With SevenNet-l3i5 (machine-learned potential), we obtain for the (11-20) surface of CoRu (R-3m) (6.4 Å film) a surface energy per unit area of 2.8 J/m^2.
With SevenNet-l3i5 (machine-learned potential), we obtain for a (110)-oriented tetragonal IrRu surface (P4/mmm, #123) (film 3.8 angstroms in thickness) a surface energy per unit area of 1.9 J/m^2.
Calculations on a (100)-oriented orthorhombic AlGa2Sb3 surface (Imm2, #44) (film 8.8 angstroms in thickness) with MACE-MPA-0 (machine-learned potential) yield a surface energy per unit area of 0.5 J/m^2.
Calculations on a (100)-oriented tetragonal Zr2N surface (P4_2/mnm, #136) (film 5.4 angstroms in thickness) with CHGNet 0.3.0 (machine-learned potential) yield a surface energy per unit area of 1.2 J/m^2.
Calculations on a (10-10)-oriented wurtzite cadmium(II) selenide surface (film 7.6 angstroms in thickness) with WC (remark: doubtful: it includes the strain energy of another functional's geometry) yield a surface energy per unit area of 0.4 J/m^2.
Calculations on a (11-20)-oriented trigonal ordered Cd0.5Hg0.5Te surface (P3m1, #156) (film 4.6 angstroms in thickness) with LAK (remark: doubtful: it includes the strain energy of another functional's geometry) yield a surface energy per unit area of 0.2 J/m^2.
Calculations on a (010)-oriented orthorhombic Mo2W2Nb surface (Fmm2, #42) (film 4.5 angstroms in thickness) with PET-OMat-S (machine-learned potential) yield a surface energy per unit area of 2.7 J/m^2.
With SevenNet-0 (machine-learned potential), we obtain for a (100)-oriented orthorhombic Cu2SrO3 surface (Pmmn, #59) (film 8.0 angstroms in thickness) a surface energy per unit area of 0.7 J/m^2.